{"compound": "Hf2GaN", "space_group": "R3m", "system": "at 10 GPa", "method": "PBEsol", "(ρλ)_ab [10⁻¹⁶ Ω m²]": 13.50, "c-axis resistivity–mean free path product [10⁻¹⁶ Ω m²]": 21.05}
{"compound": "trigonal N2NbTa3", "space_group": "P3m1", "method": "PBEsol", "(ρλ)_ab [10⁻¹⁶ Ω m²]": 10.95, "c-axis resistivity–mean free path product [10⁻¹⁶ Ω m²]": 9.513, "Poisson's ratio from the Hill-averaged bulk and shear moduli": 0.298, "v_L (polycrystal) [km s⁻¹]": 5.685, "aggregate shear-wave velocity V_S [km s⁻¹]": 3.048, "Debye temperature Θ_D from the average sound velocity [K]": 428.1}
{"compound": "tetragonal Au3Ni", "space_group": "P4/mmm", "method": "PBEsol", "(ρλ)_ab [10⁻¹⁶ Ω m²]": 10.05, "c-axis resistivity–mean free path product [10⁻¹⁶ Ω m²]": 10.07}
{"compound": "hexagonal AsPtSr", "space_group": "P-6m2", "method": "PBEsol", "(ρλ)_ab [10⁻¹⁶ Ω m²]": 11.50, "c-axis resistivity–mean free path product [10⁻¹⁶ Ω m²]": 36.38, "energy relative to the P63/mmc phase [meV/atom]": -4.32}
{"compound": "palladium (Pd)", "system": "uniaxial [111] strain of -1.6%", "method": "rSCAN", "(ρλ)_ab [10⁻¹⁶ Ω m²]": 4.636, "c-axis resistivity–mean free path product [10⁻¹⁶ Ω m²]": 3.867, "E_strain [meV/atom]": 2.042, "uniaxial stress (+ tensile, − compressive) [GPa]": -2.874}
{"compound": "Ti2Ge", "space_group": "I4/mmm", "method": "PBEsol", "(ρλ)_ab [10⁻¹⁶ Ω m²]": 28.87, "c-axis resistivity–mean free path product [10⁻¹⁶ Ω m²]": 14.47}
{"compound": "hexagonal AgCu", "space_group": "P63/mmc", "method": "PBEsol", "(ρλ)_ab [10⁻¹⁶ Ω m²]": 13.72, "c-axis resistivity–mean free path product [10⁻¹⁶ Ω m²]": 10.61}
{"compound": "tetragonal GaMgPt2", "space_group": "I4/mmm", "method": "r2SCAN", "(ρλ)_ab [10⁻¹⁶ Ω m²]": 20.04, "c-axis resistivity–mean free path product [10⁻¹⁶ Ω m²]": 6.734}